Computed values

* fluorosilicate glass (SiOF) with 7% F (modelled as Si36F8O68), reaction Si-O + H2 → Si-H + H-O of one molecule with one Si-O bond, at one 1.62 Å bond picked as typical, with the attacked Si bonded to 4 O, and the leaving O to 2 Si at an angle of 150° to the bond: rev-vdW-DF2 on r2SCAN+rVV10 geometries (remark: the same calculation in r2SCAN+rVV10 missed its lab check on reaction energies; the glass is a bond-switching model) ΔE_r with respect to the isolated gas molecule and the empty glass host (exothermic if < 0) 1.16 eV
* e + PO → P+ + O- + e (ion-pair production, gas phase): ωB97M-V//ωB97X-D3(BJ) (remark: not checked against measurements) minimum energy thermochemically required for the reaction at 0 K 15.01 eV
* aqueous cleavage of the Si-B bond of SiH2(OH)-BH3⁻ (a cluster model of boron-doped silicon) by HF, 3 additional explicit water molecules, 1 M etchant, direct pathway without adduct formation: r2SCAN-D4/SMD//B3LYP-D4 (remark: this method missed its lab check; no saddle was found, so a constrained structure stands in for it) Gibbs energy of the second transition state relative to the separated reactants (Si-F forms and Si-B breaks, 25 °C) 40.2 kJ/mol
* a-InGaO (In:Ga = 3:1), In atom (bonded to 5 O; to 6 O without the defect; 3.58 Å from the defect) at an O vacancy (charge +2; the missing O was bonded to 2 In and 1 Ga; nearest metals In at 2.4 Å, In at 2.5 Å, Ga at 3.0 Å, In at 3.2 Å and Ga at 3.4 Å): r²SCAN (remark: such values missed their lab check, which had only other elements; a learned potential made the glass) ¹¹⁵In NQCC (C_Q) 221 MHz, EFG asymmetry parameter η 0.32